## free-standing monolayer h-BN with a four-atom hole (one B and its three neighbours), periodic sheet of 68 atoms per cell
HSE06-D3(BJ) on r2SCAN+rVV10 geometries results
calculated gap between the filled and empty levels at Γ: 4.97 eV

## bare Pnma-NiSi(010) (shortest cell edge along b), Ru atom (bonded to H and 6 C, and to 2 Si and Ni of the surface) of intact adsorbed RuCp2, surface concentration Γ = 0.89 nm⁻²
r2SCAN ΔSCF on r2SCAN+rVV10 geometries results
remark: its lab check passed, but had no case like this; the thin slab distorts; the surface is metastable, as it has a lower form; partly dissociated, with a bond stretched by over 18%; its calibration, in a metal, may not carry over; less sure for a transition metal in a compound
Ru 3d5/2 core-level binding energy (CLBE, Fermi-level reference, aligned to one measured peak): 280.08 eV

## C (space group Fd-3m), Be on C's site next to Si on C's site, charge -1, spin 1/2, about C3v symmetry
DD-PBE0 on HSE06 geometries results
total beryllium spin population: 0.23 electrons
total carbon spin population: 0.48 electrons
total silicon spin population: 0.28 electrons

## Ta2AlC (space group P63/mmc), interstitial In
PBEsol on r2SCAN geometries results
remark: not checked against measurements; it pushes an atom of Al off its site
dissolution energy of In, referenced to bulk In: 2.72 eV

## luzonite Ga0.75Al0.25As (space group P-43m), Pd atom occupying an Al lattice site, ordered alloy
G0W0@r2SCAN + r2SCAN relaxation energies results
remark: less sure for a partly filled d or f shell; not converged with the cell's size; not checked against measurements
ε(+/0) − E_v: 0.34 eV

## quartz-type germania, Y atom occupying a Ge lattice site, charge +2, spin 3/2, about C1 symmetry, nucleus: Y with 7 O at 1.98 to 2.81 Å, part of the defect, 3.3 Å from the atom with the most spin
HSE06 results
remark: a lower, rearranged state exists; a state with opposed spins is lower; the ground state is unsure
N↑ − N↓ in the atom's Voronoi cell: -0.014 electrons
s-orbital spin population in the atom's PAW sphere: -0.003 electrons
p-projected spin magnetization within the atom's PAW sphere: -0.006 electrons
d-projected spin magnetization within the atom's PAW sphere: -0.018 electrons
atomic f spin population ρ_f (PAW sphere): 0.001 electrons

## low quartz SiO2(10-10) with 7.6 vicinal silanols per square nanometre, etch step (*O)3Si(OH) + HF(g) → (*O)2SiF(OH) + *OH (HF breaking the Si-O back bond, with a neighbouring group of the surface as the proton's relay), 1.31 nm² slab model
rev-vdW-DF2//r2SCAN+rVV10 results
remark: r2SCAN+rVV10 missed its lab check on barriers
barrier height ΔE‡ above the adsorbed pre-reaction complex: 2.16 eV
TS energy relative to isolated reactants: 1.53 eV
E_a (reverse): 1.60 eV

## bare p(2×2)-reconstructed Si0.5Ge0.5(100) with buckled dimers, etch step CHF3(g) → CHF2 (on 1 Ge) + F (on 1 Si) (CHF3 breaking its C-F bond), 1.22 nm² slab model
HSE06-D3(BJ)//r2SCAN+rVV10 results
remark: not checked against measurements; one random arrangement of the alloy
barrier height ΔE‡ above the adsorbed pre-reaction complex: 0.80 eV
TS energy relative to isolated reactants: 0.58 eV
E_a (reverse): 2.60 eV
overall energy barrier (largest rise from any state to a later one): 0.80 eV

## an extra Au atom in amorphous Ni50Ta50, relaxed from the largest voids, mean over sites
PBEsol on r2SCAN geometries results
remark: not checked against measurements; a learned potential made the glass
heat of solution relative to bulk Au: 0.39 eV

## gas-phase silylation Co(acac)2 + SiHCl3 → Co(SiCl3)(acac) + Hacac, Hacac: acetylacetone (enol), acac: acetylacetonate
PW6B95-D3(BJ)//ωB97X-D3(BJ) results
remark: not checked against measurements; the saddle lies below the separated products
ΔH‡(298 K) from separated reactants on the quartet surface: 130.8 kJ mol⁻¹

## zinc blende ZnO with Li on 8.33% of the cation sites and Y on 8.33% of the cation sites, stress-free, one quasi-random Zn40Li4Y4O48 cell
r²SCAN results
remark: not checked against measurements
relative energy with respect to the wurtzite phase: 18.1 meV per formula unit

## gas-phase reaction Si(CH3)3(N(CH3)2) + CH3CH2OH → Si(CH3)3(OCH2CH3) + HN(CH3)2
PBE0-D3(BJ)//ωB97X-D3(BJ) results
remark: the same calculation in ωB97M-V missed its lab check on activation energies
enthalpic barrier at 298 K from infinitely separated reactants along the singlet reaction path: 70.0 kJ mol⁻¹